| Compound | Symmetry | System | Functional | Remark | Result |
|---|---|---|---|---|---|
| ordered YP$_{0.2}$As$_{0.8}$ | #71 | (001) in-plane biaxial strain of +0.8% | DFT (PBEsol) | - | theoretical bandgap energy 0.00 eV |
| ZnCu$_7$ | #225 | - | GFN1-xTB (tight binding) | - | polycrystalline longitudinal sound velocity 3.272 km s⁻¹; transverse wave speed c$_T$ in a polycrystalline solid 1.315 km s⁻¹; Debye temperature Θ$_D$ from the average sound velocity 182.4 K |
| Hf3PdCoNiAl3 | P-6 | - | r2SCAN meta-GGA | - | atomic volume 15.9 Å³ per atom |
| Co$_5$Cu | #10 | (010) in-plane biaxial strain of +3% | DFT (PBEsol) | doubtful | E$_{strain}$ 22.92 meV/atom |